| formula | space group | case | method | shortest Br-Ta distance [Å] | shortest Br-N distance [Å] | distance of Br from the nearest ideal N site (a vacated one) [Å] |
|---|---|---|---|---|---|---|
| TaN | P-6m2 | Br trapped at a vacancy of N, Br next to 6 Ta and 8 N | r2SCAN | 2.39 | 2.93 | 0.00 |